r2SCAN meta-GGA predicts that Sc2FeCo3 [R-3m] has a calculated energy band gap of 0.00 eV.
the study of doping limits (r2SCAN+rVV10, against HSE06's band edges) predicts that BP (boron phosphide) [P42/mnm, tetragonal] has a p-type Fermi-level pinning energy above the valence-band maximum of -0.99 eV and an n-type Fermi-level limit below EC of -1.43 eV.
r2SCAN meta-GGA predicts that a (100)-oriented Fe3Ge4RuZr4 surface [P-42m, tetragonal] has a WF of 4.02 eV.
r2SCAN meta-GGA predicts that GaNi4Si7 [I41/a, tetragonal] has a compression modulus of 163 GPa.
r2SCAN meta-GGA predicts that Mo2TaTi [Fm-3m, cubic] has an atomic volume of 16.2 A^3/atom.
r2SCAN meta-GGA gives AlB4HfTa2 [P63/mmc, hexagonal] an atomic volume of 11.5 A^3/atom.
r2SCAN meta-GGA predicts that Ir2MnRe [P4/mmm, tetragonal] has a largest site-resolved magnetic moment of 3.75 Bohr magnetons, a net magnetization of 0.00 T, a magnitude of the spin polarization at the Fermi level of 0.00 % and an E(lowest non-FM order) − E(FM) of -187.2 meV per magnetic atom.
r2SCAN meta-GGA predicts that MoNbO4 [P21, monoclinic] has a largest site-resolved magnetic moment of 0.41 Bohr magnetons, a net magnetization of 0.00 T and an E(lowest non-FM order) − E(FM) of -3 meV per magnetic atom.
DD-RSH-CAM with spin-orbit coupling gives MgSnO3 (magnesium metastannate) [P21/c, monoclinic] a calculated energy band gap of 5.52 eV. Experiment gives MgSnO3 (phase not stated) an optical gap of 3.38 eV (film, direct allowed, spray-deposited from 1:1 Mg:Sn solution, annealed at 500 C, Tauc plot).
r2SCAN meta-GGA predicts that Zn2Zr7N10 [C2/m] has a shear elastic modulus of 92 GPa and a modulus of elasticity of 236 GPa.
r2SCAN+U gives Na2Ni3O7 [P-1] a magnetization M of 0.00 Bohr magnetons per atom.
r2SCAN+rVV10 predicts that CsLi2Sb [P-3m1, trigonal] has a compression modulus of 13 GPa.
B3LYP gives AlBi7GeO28Si7 [P1, triclinic] a calculated Eg (direct) of 4.57 eV, a D_calc of 6.02 g/cm3 and an energy above the lowest-energy combination of other phases of 84 meV per atom.
r2SCAN meta-GGA gives a (112)-oriented PtZn3 surface [I4/mmm, tetragonal] a WF of 4.74 eV.
HSE06 hybrid DFT gives F20H7LiN4Sc8 [P1, triclinic] a calculated energy band gap of 5.00 eV.
r2SCAN meta-GGA predicts that the (110) surface of BaLa2Cu2O7 [I4/mmm] has a surface energy per unit area of 1.22 J/m^2.
r2SCAN meta-GGA predicts that BaCr4S7 [P21/c] has a compression modulus of 63 GPa.
HSE06 hybrid DFT gives Ge2Nb2O7 [P21, monoclinic] a calculated Eg (direct) of 2.72 eV.
r2SCAN+U gives MgVO3 [Cmcm] a formation energy from the elements of -2.75 eV/atom.
r2SCAN meta-GGA gives InCl [Cmcm] a formation energy from the elements of -0.98 eV/atom. Measurements on InCl (II) find a formation enthalpy of -44.5 kcal/mol (298 K).
r2SCAN+U+rVV10 gives GeMoO2(PO4) [P21/c] a magnetization M of 0.00 Bohr magnetons per atom.
r2SCAN meta-GGA predicts that MoN5Nb3 [Cm, monoclinic] has an atomic volume of 11.1 A^3/atom.
r2SCAN meta-GGA gives BaGeNPtSc2Th [P4/nmm, tetragonal] an atomic volume of 22.6 A^3/atom.
G0W0@r2SCAN gives Ca3TeO6 (calcium orthotellurate) [R-3, rhombohedral] a calculated QP gap at the G0W0 level of 6.04 eV.